DFT results

Hg₂Zn₂Se₃Te [No. 160], neutral Zn vacancy (VZn) (site 2 of 2), relative to the pure elements, supercell of 32 atoms; r²SCAN+D4 (remark: doubtful: it includes the strain energy of another functional's geometry); formation enthalpy 2.44 eV
Au₈ZnAl₂ [No. 2], (001) slab, film thickness 19.8 Å; DFT-HSE06 (remark: doubtful: the cells may differ in a second way, such as a distortion that only some of them made, so their differences needn't come from the stated change); average DOS within approximately ±0.2 eV of the Fermi level 0.251 states/eV per atom
Ag₃BrI₂ [No. 44], (010) slab, film thickness 20.2 Å; DFT-PBEsol; electron affinity 4.34 eV
Sr₃Pt₄Ge₂ [No. 12], (001) slab, film thickness 8.5 Å; r²SCAN+D3(BJ); average DOS within approximately ±0.2 eV of the Fermi level 0.486 states/eV per atom
magnesium molybdate [No. 15]; rVV10; B_0 59 GPa
Sc2ZrN3 [P-3m1], Mo substituting for Zr, 1 in 4; DFT-HSE06; energy of substitution 3.23 eV
H2P2ZrO6 [P-3], sheet, 1 layer; rVV10; electron affinity 2.21 eV
Ta₃W₂Mo₃ [No. 71], (100) slab, film thickness 4.8 Å; DFT-HSE06 (remark: doubtful: it includes the strain energy of another functional's geometry); surface formation energy 3.81 J m⁻²
Ti₅In₆ [No. 71]; DFT-PBEsol; average DOS within approximately ±0.4 eV of the Fermi level 0.866 states/eV per atom
Ag2ZnGeS4 [Pmn21], (010) surface, 13.9 Å film; DFT-HSE06; calculated minimum direct band gap 2.143 eV; vs lab value: bulk Ag2ZnGeS4 (tetragonal, I-42m): band gap = 2.5 eV
Ca₂La₄As₃N₂ [No. 139], neutral La vacancy (VLa), relative to the pure elements, supercell of 33 atoms; r²SCAN+D3(BJ)+SOC (remark: doubtful: it includes the strain energy of another functional's geometry); formation enthalpy 2.16 eV
SnZnGe₂O₆ [No. 15], (010) slab, film thickness 10.2 Å; rev-vdW-DF2; electron affinity 4.38 eV
post-perovskite calcium tin oxide, (110) slab, film thickness 12.0 Å; HSEsol; electron affinity 3.49 eV
Ge₄SSe₃ [No. 36], sheet, 2-layer stack; DFT (LDA) (remark: doubtful); ionization energy 4.90 eV
MgSc₆Cu₅ [No. 65], neutral Sc on the Cu site (ScCu) (site 3 of 3), 36 atoms per supercell; DFT-r2SCAN; mean radial shift ⟨Δr⟩ of the defect's first neighbours (negative if inward) 0.160 angstrom; maximum displacement of a host atom from its unrelaxed position 0.237 angstrom
CrVO4-type indium vanadate, Zn on the vanadium site (Zn_V), site fraction 1/6; DFT-HSE06; energy of substitution 10.43 eV